Computed values

## KRbSn₂S₂O in #12
DFT-LDA results
hole mass (harmonic mean over directions): 0.239 m_e

## LuScInF₇ in #71
vdW-DF-C09 results
hole mass (harmonic mean over directions): 3.106 m_e

## Pb2ZrSnO6 in R3
mBJ results
hole mass (harmonic mean over directions): 1.129 m_e

## Sn₂NiF₆ in #147
LDA+U results
hole mass (harmonic mean over directions): 3.836 m_e
largest spin moment on one atom: 1.758 μB

## H₂P₂ZrO₆ in #147
rVV10 results
hole mass (harmonic mean over directions): 3.321 m_e

## ZnHfO₃ in #161
DFT-LDA results
hole mass (harmonic mean over directions): 2.263 m_e

## BaPb₃Ca₄Te₈ in #139
r2SCAN meta-GGA results
hole mass (harmonic mean over directions): 0.179 m_e
energy of mixing from BaCaTe2 and PbCaTe2 in the P4/mmm structure: 6.154 meV/atom

## W2SeTe3 in Cm
r2SCAN+SOC results
remark: doubtful
hole mass (harmonic mean over directions): 0.446 m_e

## K₂NH₅ in #8
r2SCAN meta-GGA results
remark: doubtful
hole mass (harmonic mean over directions): 4.304 m_e

## LiBaInCl₆ in #149
HISS results
remark: doubtful
hole mass (harmonic mean over directions): 2.908 m_e

## ordered RbI₀.₂₅Cl₁.₇₅ in #38
GGA-PBEsol results
remark: doubtful
hole mass (harmonic mean over directions): 1.392 m_e

## RbLiWO₄ in #82
r2SCAN+D3(BJ) results
remark: doubtful
hole mass (harmonic mean over directions): 4.571 m_e